{"formula": "CuV2Si2", "sg": "P4/mbm", "xc": "DFT (LDA)", "remark": "doubtful: it includes the strain energy of another functional's geometry", "formation energy [eV per atom]": -0.30}
{"formula": "Ti5Nb", "sg": "P6/mmm", "xc": "DFT-PBEsol", "formation energy [eV per atom]": 0.05}
{"formula": "BiSbSe4", "sg": "No. 12", "xc": "BEEF-vdW", "remark": "doubtful: it includes the strain energy of another functional's geometry", "formation energy [eV per atom]": -0.15}
{"formula": "Se3TeZr2", "sg": "No. 187", "xc": "HSE06+D3(BJ)", "remark": "doubtful: it includes the strain energy of another functional's geometry", "formation energy [eV per atom]": -1.25}
{"formula": "Ir2La3Rh2Zr", "sg": "No. 99", "xc": "PET-OMAD-S (machine-learned potential)", "formation energy [eV per atom]": -0.68}
{"formula": "CGa2Mo2", "sg": "No. 194", "xc": "WC", "remark": "doubtful: it includes the strain energy of another functional's geometry", "formation energy [eV per atom]": -0.21}
{"formula": "FeLuNS", "sg": "No. 123", "xc": "rSCAN", "remark": "not the ground state; doubtful: it includes the strain energy of another functional's geometry", "formation energy [eV per atom]": -0.99}
{"formula": "GaHf3N2", "sg": "No. 71", "xc": "revTPSS", "remark": "doubtful: it includes the strain energy of another functional's geometry", "formation energy [eV per atom]": -1.09}
{"formula": "Ga4Hg2In", "sg": "No. 12", "xc": "DFT-r2SCAN", "remark": "doubtful: it includes the strain energy of another functional's geometry", "formation energy [eV per atom]": 0.12}
{"formula": "C3Pb3Si2", "sg": "No. 42", "xc": "DFT-PBEsol", "formation energy [eV per atom]": 0.80}
{"formula": "NbO7Sb3", "sg": "No. 20", "xc": "DFT-r2SCAN", "remark": "doubtful: it includes the strain energy of another functional's geometry", "formation energy [eV per atom]": -1.80}
{"formula": "MgS6Sn5", "sg": "No. 12", "xc": "optPBE-vdW", "remark": "doubtful: it includes the strain energy of another functional's geometry", "formation energy [eV per atom]": -0.71}
{"formula": "CuRuZn2", "sg": "No. 131", "xc": "MACE-MPA-0 (machine-learned potential)", "formation energy [eV per atom]": -0.05}
{"formula": "AgAuZnSiTe4", "sg": "I-4", "xc": "DFT-HSE06", "formation energy [eV per atom]": -0.23}
{"formula": "InAl5As5Sb", "sg": "Cm", "xc": "r²SCAN+D3(BJ)", "remark": "doubtful: it includes the strain energy of another functional's geometry", "formation energy [eV per atom]": -0.48}
{"formula": "Sn3Zn3Se5Te", "sg": "P4mm", "xc": "DFT-PBEsol", "formation energy [eV per atom]": -0.34}